Calculated properties

| formula | space group | method | remark | result |
|---|---|---|---|---|
| BaY2O4 | Pnma | r²SCAN | - | elastic stiffness C44 62.0 GPa; elastic stiffness C55 61.7 GPa; elastic stiffness C66 56.6 GPa |
| C12H12N6O4 | P-1 | r²SCAN+rVV10 | - | elastic stiffness C11 16.3 GPa; elastic stiffness C12 10.5 GPa; elastic stiffness C13 15.7 GPa; elastic stiffness C22 21.1 GPa; elastic stiffness C23 10.9 GPa; elastic stiffness C33 29.9 GPa |
| NiIn2Se4 | P1 | r²SCAN+rVV10 | - | elastic stiffness C24 -1.1 GPa; elastic stiffness C25 -1.9 GPa; elastic stiffness C26 -1.8 GPa; elastic stiffness C34 -0.9 GPa; elastic stiffness C35 1.0 GPa; elastic stiffness C36 0.4 GPa |
| KYbP2O7 | P21/c | r²SCAN | - | elastic stiffness C44 15.4 GPa; elastic stiffness C55 15.8 GPa; elastic stiffness C66 54.5 GPa; elastic stiffness C15 6.9 GPa; elastic stiffness C25 6.0 GPa; elastic stiffness C35 -11.9 GPa |
| La4SnBiSe2 | P2/m | r²SCAN+rVV10 | - | elastic stiffness C11 98.4 GPa; elastic stiffness C12 32.7 GPa; elastic stiffness C13 43.9 GPa; elastic stiffness C22 103 GPa; elastic stiffness C23 46.9 GPa; elastic stiffness C33 90.8 GPa |
| YHfZn2 | P4/mmm | r²SCAN | - | elastic stiffness C11 120 GPa; elastic stiffness C12 79.1 GPa; elastic stiffness C13 71.6 GPa; elastic stiffness C33 133 GPa; elastic stiffness C44 67.8 GPa; elastic stiffness C66 73.8 GPa |
| Ba3Pt7In2 | R-3m | r²SCAN | - | elastic stiffness C11 156 GPa; elastic stiffness C12 68.4 GPa; elastic stiffness C13 77.6 GPa; elastic stiffness C33 185 GPa; elastic stiffness C44 38.4 GPa; elastic stiffness C14 8.7 GPa |
| W2Ir9Pd | P4/mmm | r²SCAN | - | elastic stiffness C11 572 GPa; elastic stiffness C12 246 GPa; elastic stiffness C13 237 GPa; elastic stiffness C33 563 GPa; elastic stiffness C44 227 GPa; elastic stiffness C66 273 GPa |
| ScPt2Zn | P4/mmm | r²SCAN | - | elastic stiffness C11 206 GPa; elastic stiffness C12 170 GPa; elastic stiffness C13 110 GPa; elastic stiffness C33 332 GPa; elastic stiffness C44 58.8 GPa; elastic stiffness C66 94.2 GPa |
| NbMo3B4 | Amm2 | r²SCAN | - | elastic stiffness C44 221 GPa; elastic stiffness C55 208 GPa; elastic stiffness C66 254 GPa |
| CsAgP2O6 | P21/c | r²SCAN | - | elastic stiffness C11 43.2 GPa; elastic stiffness C12 25.1 GPa; elastic stiffness C13 26.5 GPa; elastic stiffness C22 64.4 GPa; elastic stiffness C23 36.9 GPa; elastic stiffness C33 52.2 GPa |
| Ca2Y3Pt2 | C2/m | r²SCAN | - | elastic stiffness C11 68.2 GPa; elastic stiffness C12 33.9 GPa; elastic stiffness C13 26.7 GPa; elastic stiffness C22 86.4 GPa; elastic stiffness C23 36.6 GPa; elastic stiffness C33 85.2 GPa |
| MoCr4 | I4/m | r²SCAN | - | elastic stiffness C16 -27.5 GPa |
| La8Ir5Ag | I-4 | r²SCAN | - | elastic stiffness C11 102 GPa; elastic stiffness C12 42.4 GPa; elastic stiffness C13 47.3 GPa; elastic stiffness C33 106 GPa; elastic stiffness C44 14.6 GPa; elastic stiffness C66 6.5 GPa |
| Sn(PO4)F | Pnma | r²SCAN | - | elastic stiffness C11 178 GPa; elastic stiffness C12 27.8 GPa; elastic stiffness C13 22.9 GPa; elastic stiffness C22 346 GPa; elastic stiffness C23 31.9 GPa; elastic stiffness C33 56.3 GPa |
| TaRhPd | Cmcm | r²SCAN | - | elastic stiffness C11 250 GPa; elastic stiffness C12 233 GPa; elastic stiffness C13 226 GPa; elastic stiffness C22 357 GPa; elastic stiffness C23 146 GPa; elastic stiffness C33 361 GPa |
| Cu5Si | Cmmm | r²SCAN | - | elastic stiffness C11 213 GPa; elastic stiffness C12 159 GPa; elastic stiffness C13 121 GPa; elastic stiffness C22 188 GPa; elastic stiffness C23 159 GPa; elastic stiffness C33 211 GPa |
| Sr2Mg3Cu2 | C2/m | r²SCAN | - | elastic stiffness C44 34.7 GPa; elastic stiffness C55 16.6 GPa; elastic stiffness C66 22.7 GPa; elastic stiffness C15 0.2 GPa; elastic stiffness C25 0.8 GPa; elastic stiffness C35 1.6 GPa |
| BaFe3(PO4)3 | Imma | r²SCAN+U | - | elastic stiffness C44 42.8 GPa; elastic stiffness C55 50.6 GPa; elastic stiffness C66 56.4 GPa |
| Ba4Pt3Zn | Pmm2 | r²SCAN | - | elastic stiffness C44 12.5 GPa; elastic stiffness C55 15.0 GPa; elastic stiffness C66 19.6 GPa |
| SrAgSn2 | Cmcm | r²SCAN | elastically unstable | elastic stiffness C44 -17.5 GPa; elastic stiffness C55 38.7 GPa; elastic stiffness C66 20.3 GPa |
| YAuZn2 | Cmcm | r²SCAN | - | elastic stiffness C11 162 GPa; elastic stiffness C12 68.0 GPa; elastic stiffness C13 80.2 GPa; elastic stiffness C22 161 GPa; elastic stiffness C23 78.3 GPa; elastic stiffness C33 106 GPa |
| C4H6Cl4Cu4N4 | P21/c | r²SCAN+rVV10 | - | elastic stiffness C46 -1.8 GPa |
| Nd2ReC2 | Pnma | r²SCAN | - | elastic stiffness C11 209 GPa; elastic stiffness C12 59.1 GPa; elastic stiffness C13 74.0 GPa; elastic stiffness C22 257 GPa; elastic stiffness C23 66.0 GPa; elastic stiffness C33 170 GPa |